{"formula": "lone Ru adatom on the Si-alloyed Ta(110) surface, with Si in 25% of top-layer sites", "xc": "r²SCAN+rVV10", "remark": "the added element's arrangement is assumed", "nearest-neighbour distance to Ta at the saddle point for the most facile hop [angstrom]": 2.33, "height above the topmost atom of the clean surface at the saddle point of the lowest-barrier hop [angstrom]": 1.75, "Bader charge at the transition state of the lowest-barrier hop [e]": -0.77, "unsigned Hirshfeld spin moment of the adatom in the transition state for the easiest hop [μ_B]": 0.06}
{"formula": "O/θ-TaN(0001) (single adatom, clean Ta-terminated surface)", "xc": "rev-vdW-DF2", "nearest-neighbour distance to Ta at the saddle point for the most facile hop [angstrom]": 2.00, "height above the topmost atom of the clean surface at the saddle point of the lowest-barrier hop [angstrom]": 1.30, "Bader charge at the transition state of the lowest-barrier hop [e]": -1.23, "unsigned Hirshfeld spin moment of the adatom in the transition state for the easiest hop [μ_B]": 0.00}